- Ba12RhAu6 (space group #148): r²SCAN computed electronic band gap E_g with SOC included 0.00 eV
- La6PtS5 (space group #12): r2SCAN+rVV10 cell volume per atom 25.7 A^3/atom
- Y3Cu2Ag4 (space group C2/m): r²SCAN width of the energy range where the principal components of Re ε differ in sign 0.00 eV, average interband contribution to Im(ε) in the 800–2500 nm range 43
- Zr6FePd2 (space group P-62m): r²SCAN D(E_F) 1.02 per eV per atom